We ran RPBE//rev-vdW-DF2 on atomic Cl adsorbed on Si-terminated CoSi2(111) precovered with 16.1 Si per nm² (1.12 nm² cell) (remark: the same calculation in rev-vdW-DF2 missed its lab check on clean surfaces) and found that its E_ads (negative if bound) is -3.16 eV and its change in adsorption energy relative to the clean surface (positive = weaker binding) is -0.41 eV. We ran HSE06 on r²SCAN+rVV10 geometries on antipolar orthorhombic (Pbca) HfO2 with Ce on 6.25% of the cation sites (clamped to the polar phase's (001) plane at +2% biaxial strain, in its own lowest orientation, one quasi-random Hf30Ce2O64 cell) (remark: not checked against measurements) and found that its ΔE vs. polar Pca21 film is -9.5 meV per formula unit. We ran PBE0-D3(BJ)/SMD//B3LYP-D4 with no outer waters and a literature proton hydration energy on the solution-phase equilibrium [Al(C2O4)(H2O)4]⁺ ⇄ [Al(C2O4)(OH)(H2O)3] + H⁺ (solvent: water) (ligand, in any protonation state: oxalate) (remark: the same calculation in ωB97M-V/SMD missed its lab check; the method's mean absolute error on like measurements is 4.1 log units) and found that its acid dissociation constant (pKa) at 25 °C is 1.7. When the bcc Mo(110) / 3 atomic planes of N-terminated rock-salt TiN(111) / fcc Cu(111) junction (listed from the bottom up, matched at 10:9:12 surface cells, strained by up to 1.9%, each crystal's close-packed rows turned from the last one's by 0° then 29°) is calculated with r²SCAN + Landauer transport (remark: this method missed its lab check on sharp joins of pure metals; an idealized interface), the Sharvin-corrected specific resistance is 7.37 fΩ m², the mean reflection coefficient for electrons arriving from the bottom Mo layer is 89.6 %, the electron reflection coefficient R (mean), top Cu side incidence is 89.1 % and the Landauer conductance divided by cross-sectional area is 0.1212 ×10¹⁵ S/m². When the reaction Ti-O + H2O → Ti-OH + H-O of one molecule with one Ti-O bond in amorphous SrTiO3 (at one 1.76 Å bond picked for a low transition state, with the attacked Ti bonded to 5 O, and the leaving O to 1 Ti and 2 Sr at angles of 96° and 141° to the bond) is calculated with PBE0-D3(BJ) on r²SCAN+rVV10 geometries (remark: a learned potential made the glass), the theoretical band gap E_g at Γ of the pristine host (no molecule present) is 5.50 eV and the theoretical cell bandgap at the Γ point with the molecule adjacent, prior to reaction is 5.56 eV. When Be on the Si site (Be_Si) in zinc-blende GeSi is calculated with DD-RSH-CAM (remark: may be too deep), the (−1/−2) double acceptor level above the valence band is 0.47 eV and the (−1/−2) double acceptor level below the conduction band is 0.54 eV. We ran r²SCAN on a single interstitial Al atom in a-Ru80P20 (relaxed from the largest voids, site-averaged) (remark: this method missed its lab check; a learned potential made the glass; other atoms move most in some hops; single hops understate the barrier to diffusion) and found that its single-hop diffusion barrier, easiest hop is 1.19 eV. We ran ωB97M-V//ωB97X-D3(BJ) on the gas-phase dissociation AlH(iBu)⁻ → AlH⁻ + iBu (remark: not checked against measurements) and found that its energy of dissociation at 0 K is 2.70 eV.